DFT results

Formula	System	Theory	Remark	Vertical ionization energy [eV]	Adiabatic ionization energy (AIE) [eV]
gaseous Se(NHMe)2	name: bis(methylamido)selenium	CCSD(T)//ωB97X-D3(BJ)	not checked against measurements	8.58	7.69